Computed values

gas-phase dissociation SiMe2(NH2)⁻ → SiMe(NH2) + CH3⁻ by ωB97M-V//ωB97X-D3(BJ) (remark: not checked against measurements) -> dissociation energy D_0 2.74 eV